## ZnAl2B6 (P6/mmm)
WC results
computed VBM–CBM gap: 0.00 eV

## CaAgSb (Pnma), (001) in-plane biaxial strain of +1.5%
r2SCAN+D4+SOC results
strain energy: 3.033 meV per atom
average in-plane stress (tensile positive): 1.261 GPa

## AgNaIn2Te4 (I-42m), on the lattice of AgCuIn2Te4
M06-HF results
computed VBM–CBM gap: 5.98 eV

## spinel-type dilithium molybdate
DFT (PBEsol) results
remark: doubtful
reciprocal of the direction-averaged inverse hole effective mass: 1.851 mₑ

## Li9NSe3 (Pm-3m), lattice parameters set to Li9NS3 values
hybrid DFT (HSE06) results
onset energy of strong light absorption (abs. coeff. 10/μm): 5.150 eV
reflectivity at 589 nm: 13.95 %
refractive index at a wavelength of 589 nm: 2.192
k at 589 nm: 0.000
refractive index at a wavelength of 193 nm: 3.209
k at 193 nm: 1.500

## TaS2 (tantalum(IV) sulfide), sheet
DFT (LDA) results
electron work function: 6.21 eV

## NiPd2Sn4 (Cm), -4.5% biaxial strain in the (010) plane
DFT (PBEsol) results
DOS near EF (about ±0.2 eV): 0.386 states/eV per atom
strain energy: 42.67 meV per atom
average in-plane stress (tensile positive): -8.683 GPa

## Ga2AlB2As5 (Cm), under biaxial strain of +1% in the (010) plane, other dimensions fixed
hybrid DFT (HSE06) results
computed VBM–CBM gap: 1.17 eV

## Pd2Al (C2/m)
BEEF-vdW results
enthalpy of formation: -0.73 eV atom⁻¹

## BaSrZrTiO6 (F-43m), +4.5% [001] uniaxial strain, lateral dimensions fixed
hybrid DFT (HSE06) results
computed VBM–CBM gap: 3.67 eV

## Ti8InC4 (I4/m)
mBEEF results
DOS near EF (about ±0.4 eV): 0.573 states/eV per atom

## Co2FeB2 (P4/mbm)
SevenNet-0 (machine-learned potential) results
remark: without LO-TO splitting
highest optical phonon frequency at Γ: 722 cm^-1